First-principles data

monoclinic ZrO2 (#14), pair made of interstitial F and a F-for-O substitution, charge +1, spin 1/2, on the O site with 3 Zr at a mean 2.09 Å, about C1 symmetry, nucleus: Zr with 7 O at 2.06 to 2.32 Å and 1 F at 2.18 Å, 2.24 Å from the atom with the most spin by hybrid DFT (HSE06) (remark: the isotropic part is numerically unsure by about 3 MHz; the isotropic part lacks core polarization) -> ⁹¹Zr isotropic hyperfine coupling constant 3.04 MHz